MnO (manganese(II) oxide) [Cm], pressurized to 8 GPa by PBEsol+DMFT => largest lasting moment of a d shell in the paramagnet 4.781 μB, largest instantaneous moment of a d shell 4.803 μB
Cr2Co3Ir3 [Fmmm], +2.25% [100] uniaxial strain by PBEsol+DMFT => largest lasting moment of a d shell in the paramagnet 0.935 μB, largest instantaneous moment of a d shell 2.250 μB, mass enhancement of the quasiparticles 1.726
HfFeHg4 [F-43m] by PBEsol+DMFT => largest lasting moment of a d shell in the paramagnet 2.233 μB, largest instantaneous moment of a d shell 2.532 μB
Sc2FeRuCo4C2 [I4/mmm] by PBEsol+DMFT => largest lasting moment of a d shell in the paramagnet 0.779 μB, largest instantaneous moment of a d shell 1.854 μB, mass enhancement of the quasiparticles 1.914
CaFeOS [Cmc21] by PBEsol+DMFT => largest lasting moment of a d shell in the paramagnet 3.791 μB, largest instantaneous moment of a d shell 3.821 μB
LaMnTiGe2 [I-4m2] by PBEsol+DMFT => largest lasting moment of a d shell in the paramagnet 2.243 μB, largest instantaneous moment of a d shell 2.861 μB
SrCu3O4 [Pm-3n] by PBEsol+DMFT => largest lasting moment of a d shell in the paramagnet 0.824 μB, largest instantaneous moment of a d shell 0.934 μB
VFeCoGa [F-43m] by PBEsol+DMFT => largest lasting moment of a d shell in the paramagnet 0.564 μB, largest instantaneous moment of a d shell 1.779 μB, mass enhancement of the quasiparticles 1.783
Mo3Co3Pt [R3m], pressurized to 8 GPa by PBEsol+DMFT => largest lasting moment of a d shell in the paramagnet 0.503 μB, largest instantaneous moment of a d shell 1.755 μB, mass enhancement of the quasiparticles 1.575
MnPt3O8 [R-3m] by PBEsol+DMFT => largest lasting moment of a d shell in the paramagnet 3.030 μB, largest instantaneous moment of a d shell 3.212 μB
D03 Fe3Ge, [111] axis strained by +1.5%, remaining dimensions unchanged by PBEsol+DMFT => largest lasting moment of a d shell in the paramagnet 2.360 μB, largest instantaneous moment of a d shell 2.615 μB
NbCo3Te4 [P-43m] by PBEsol+DMFT => largest lasting moment of a d shell in the paramagnet 0.501 μB, largest instantaneous moment of a d shell 1.733 μB